DFT results

| Formula | Space group | Method | Theoretical offset of the absorption onset above the band gap [eV] | Energy at which direct absorption first reaches 10 per micrometre [eV] | α_direct at λ = 589 nm [per μm] | η_max of an ideal 0.5 μm thick solar cell (direct transitions only) [%] |
|---|---|---|---|---|---|---|
| CaAmV2O8 | I-4m2 | r2SCAN shifted to the HSE06 gap | 0.02 | 2.23 | 0.00 | 18.2 |
| NpPdSr2O6 | No. 12 | r2SCAN shifted to the HSE06 gap | 0.37 | 3.53 | 0.00 | 5.0 |